We ran SG4 on Cu2HgGeTe2S2 [Pmn21, orthorhombic] (remark: doubtful: it includes the strain energy of another functional's geometry) and found that its ΔE_mix vs. Pmn21 Cu2HgGeS4 and Pmn21 Cu2HgGeTe4 is 33.71 meV per atom.